DFT results

| formula | space group | case | functional | remark | result |
|---|---|---|---|---|---|
| bare β-Si3N4(0001) | - | reaction Hf(NMe2)4 → Hf(NMe2)3* + NMe2* (dissociative adsorption), 1.50 nm² cell | ωB97M-V//r2SCAN+rVV10 | not checked against measurements | adsorption energy before reaction (negative if bound) -6.48 eV |
| amorphous SiO₂ with 4.1 OH/nm² | - | reaction O-[C3H9Si]* + AlEt3 → O-AlEt2* + [C3H9Si]Et (AlEt3 = triethylaluminium) at a full inhibitor layer of (dimethylamino)trimethylsilane (bound by SiMe3(NMe2) + H* → SiC3H9* + C2H7N; 2.8 per nm²), less one molecule per cell,, 1.45 nm² cell | r2SCAN+rVV10 | one patch of a glass that a learned potential made; the slab has a lower form | reacting Si-C distance at the transition state 2.27 Å; reacting Al-O distance at the transition state 1.93 Å; reacting Si-O distance at the transition state 1.94 Å; reacting Al-C distance at the transition state 2.24 Å |
| gas-phase abstraction Nb((CH3)3CN)(N(CH3)2)3 + H → Nb(CH3C(CH2)(CH3)N)(N(CH3)2)3 + H2 | - | - | PW6B95-D3(BJ)//ωB97X-D3(BJ) | the same calculation in ωB97M-V missed its lab check on activation energies | activation enthalpy at 298 K (from separated reactants, doublet path) 33.8 kJ/mol |
| gallium zinc oxide (amorphous, 2 Ga per 1 Zn) | - | Ga atom (bonded to 4 O at 1.80 to 1.93 Å) (the higher in coupling of 2 such), defect-free, quenched sample 2 | r²SCAN | such values missed their lab check; a learned potential made the glass | quadrupole coupling C_Q of ⁷¹Ga 12.9 MHz; field-gradient asymmetry η 0.31 |
| amorphous In-Ga-Zn oxide (In:Ga:Zn = 4:1:1) | - | Zn atom (neighbours O at 1.95, 1.99, 2.01 and 2.03 Å; nearest metal In at 3.09 Å), defect-free, quenched sample 2 | HSE06 ΔSCF on r2SCAN geometries | not checked against measurements; a learned potential made the glass | core-level Zn 2p binding-energy shift (relative to its element's mean in the defect-free film) 0.24 eV |
| Y,Ta-codoped polar orthorhombic ZrO₂ (Pca2₁) with 12.5% Y and 12.5% Ta on the cation sites | - | stress-free, one quasi-random Zr24Y4Ta4O64 cell | GGA-PBEsol | not checked against measurements | mean optical permittivity 5.48 |
| amorphous indium gallium zinc oxide with an atomic ratio of In:Ga:Zn = 4:2:3 | - | O atom (bonded to 2 In and 2 Ga; 2.89 Å from the defect) at an O vacancy holding two H (charge +2; as one H on metal and a hydroxyl; the missing O was bonded to 3 In and 1 Zn; nearest metals In at 2.0 Å, Zn at 2.1 Å, In at 2.3 Å, In at 2.7 Å and Ga at 3.1 Å) | HSE06 on r2SCAN geometries | such values missed their lab check; a learned potential made the glass | quadrupole coupling C_Q of ¹⁷O 1.55 MHz |
| layered hexagonal (held flat) AlN with In on 16.7% of the cation sites | - | clamped to the wurtzite phase's (0001) plane at +1% biaxial strain, one quasi-random Al40In8N48 cell | DFT-LDA | not checked against measurements | energy relative to the wurtzite film 414.7 meV per formula unit |
| O vacancy in amorphous In–Zn–O with a cation ratio In:Zn of 1:3 | - | 153-atom sample no. 6 | DD-PBE0 | a learned potential made the glass; not checked against measurements; corrected for the glass's own relaxation | long-range migration barrier from the deepest site (charge +2) 1.51 eV |
| alpha-Al2O3 | R-3c | In on Al's site, with the pure elements as reservoirs | HSE | not checked against measurements | formation energy with Fermi level in mid gap 5.17 eV; most stable charge with Fermi level in mid gap 0.00 e; formation energy with Fermi level at valence band top (charge 0) 5.17 eV; formation energy with Fermi level at valence band top (charge -2) 20.00 eV |
| *NH₃ → *NH₂ + *H over Mo(111) | - | - | harmonic transition-state theory on RPBE//rev-vdW-DF2 | - | log10 of the forward rate constant in s⁻¹ (200 °C) 3.6; log10 of the forward rate constant in s⁻¹ (300 °C) 5.0; log10 of the forward rate constant in s⁻¹ (400 °C) 6.1; log10 of the backward rate constant in s⁻¹ (300 °C, per site at unit coverages) -0.2; log10 of the reaction probability per collision from the gas (300 °C) -4.7 |
| an isolated pair of neutral F and Lu atoms | - | lowest electronic state found, spin-unrestricted | scalar-relativistic PBE0 | unlike r2SCAN's | net number of unpaired spins (0.45 Å apart) 2; net number of unpaired spins (0.5 Å apart) 2; net number of unpaired spins (0.6 Å apart) 2; net number of unpaired spins (0.7 Å apart) 2 |
| gas-phase reaction Te(OSiMe3)2 → Te(OSiMe3) + OSiMe3 | - | - | PBE0-D3(BJ) | not checked against measurements | bond dissociation enthalpy at 298 K 283.9 kJ/mol; reaction entropy at 298 K and 1 bar 195 J/(mol K) |
| amorphous Ta₂O₅ with 4.7 OH/nm² | - | reaction O-H* + Ru(PhEt)(Et-chd) → O-Ru(Et-chd)(PhEt·H)* (Ru(PhEt)(Et-chd) = (1-ethyl-1,4-cyclohexadiene)(ethylbenzene)ruthenium), 1.27 nm² cell, gas at 10 Pa | transition-state theory on r2SCAN+rVV10 | this method missed its lab check on sticking probabilities; a lower path may exist; one patch of a glass that a learned potential made; the path runs on past a lower product; the product can fall back, so it assumes a further step that takes 1 s; the slab has a lower form; with estimated vibrations | log10 of the net rate per site in s⁻¹, ignoring competing reactions (150 °C) -7.9; log10 of the net rate per site in s⁻¹, ignoring competing reactions (250 °C) -8.1; log10 of the net rate per site in s⁻¹, ignoring competing reactions (350 °C) -9.3; log10 of the net rate per site in s⁻¹, ignoring competing reactions (450 °C) -10.2 |
| NiAl | Pm-3m | randomly placed interstitial N atoms, 2.8 per 100 lattice sites | GGA-PBEsol | - | density of states at the Fermi level 0.38 states/(eV atom) |
| Ta-site Ir in amorphous Ta₅₀Si₂₀N₃₀ | - | mean over sites | r²SCAN | not checked against measurements; a learned potential made the glass | substitution energy (against bulk Ir and bulk Ta) 1.03 eV |